Calculated properties

| Crystal | Case | Method | Remark | Fermi contact term for ⁶⁹Ga [MHz] | Axial hyperfine coupling constant b of ⁶⁹Ga (with A∥ = a + 2b) [MHz] |
|---|---|---|---|---|---|
| wurtzite gallium nitride | Fe–vacancy complex (Fe_Ga–V_N), charge +3, spin 5/2, about C3v symmetry, nucleus: Ga with 4 N at 1.91 to 2.00 Å and 1 Fe at 2.71 Å, 2.71 Å from the atom with the most spin, mean of 3 alike | DD-PBE0 on HSE06 geometries | the isotropic part lacks core polarization | 2.66 | 1.02 |